First-principles data

rhodochrosite (manganese carbonate) in R-3c
functional: r2SCAN0
Mn spin moment: 4.34 μ_B
experiment: ordered moment 5 μB (calcite, for Mn)

manganese germanium diarsenide (MnGeAs2) in I-42d
functional: vdW-DF3-opt2
Mn spin moment: 3.63 μ_B